First-principles data

Within HSE06 ΔSCF on r2SCAN geometries, a phosphorus-for-nitrogen substitution next to an arsenic-for-nitrogen substitution in wurtzite GaN (space group P6₃mc) (charge 0, atom: As with 4 Ga at 2.24 to 2.27 Å, part of the defect) (remark: such values missed their lab check) is found to have a core-level As 3d binding-energy shift (relative to As on Ga's site at charge +2) of -5.17 eV. the reaction Ir(acac)3* + H* → Ir(acac)2* + Hacac* on Al/Ir-terminated IrAl(110) (Hacac: acetylacetone (enol), acac: acetylacetonate) was studied in harmonic transition-state theory on r2SCAN+rVV10//rev-vdW-DF2 (remark: the same calculation in rev-vdW-DF2 missed its lab check on barriers; the path may rise further; only an estimate, as no saddle converged), where its log10 of the forward rate constant in s⁻¹ (200 °C, per site at unit coverages) equals 0.8, its log10 of the forward rate constant in s⁻¹ (300 °C, per site at unit coverages) equals 2.8, its log10 of the forward rate constant in s⁻¹ (400 °C, per site at unit coverages) equals 4.1 and its log10 of the backward rate constant in s⁻¹ (300 °C, per site at unit coverages) equals -11.7.